PBEsol+D3(BJ) predicts that SbO2 (space group C2/m) (remark: doubtful: it includes the strain energy of another functional's geometry) has an enthalpy of formation of -1.03 eV/atom. Experimentally, Sb2O4 (phase not stated) has a formation enthalpy of -895 kJ/mol (298 K).
GGA-PBEsol predicts that Mg2Zn2S3Te (space group R3m) (remark: without LO-TO splitting) has a highest optical phonon frequency at Γ of 390 1/cm.